DFT results

compound; space group; theory; result
Co4Ni4Pd; I4/mmm; r²SCAN; net magnetic moment 1.19 μB per atom
L12 HfPt3; Pm-3m; r²SCAN; computed band gap 0.00 eV
ordered Sn0.25Si0.75; P21/c; r²SCAN; "density 3.49 g/cm³; energy above competing phases 71 meV/atom; cohesive energy 4.24 eV/atom; states at Fermi level 0.09 per eV per atom"
Ba2Ru2ZnSb4; Pm; r²SCAN; formation energy -0.63 eV per atom